Calculated properties

- LiBaTl4 [Cmcm]: DFT-r2SCAN field gradient Vzz (Li) -0.01 ×10²¹ V/m², field gradient Vzz (Ba) -1.35 ×10²¹ V/m², field gradient's asymmetry (Ba) 0.44, quadrupole coupling size (Ba) 7.69 MHz, highest NQR line (Ba) 3.97 MHz
- CaYNi [Cmcm, #63]: DFT-r2SCAN mean Bader basin volume (Ca) 22.7 Å³, mean Bader basin volume (Y) 33.1 Å³, mean Bader basin volume (Ni) 25.9 Å³